Computed values

At the GGA-PBEsol level, ordered In0.5Ga0.5As0.5Sb0.5 [Pmm2] (-1.5% biaxial strain in the (001) plane) shows a lattice parameter a of 4.226 Å, a unit cell dimension b of 4.260 Å, a unit cell dimension c of 6.208 Å, a calculated density of 5.665 g/cm³, a mean nearest-neighbour distance of 2.569 Å and a minimum first-shell coordination distance d_min of As of 2.513 Å.
According to GGA-PBE, SrAl2HfO6 [Imm2] has a lattice parameter a of 5.377 Å, a unit cell dimension b of 7.509 Å, a unit cell dimension c of 5.250 Å, a calculated density of 6.519 g/cm³, a mean nearest-neighbour distance of 1.971 Å and a minimum first-shell coordination distance d_min of Al of 1.848 Å.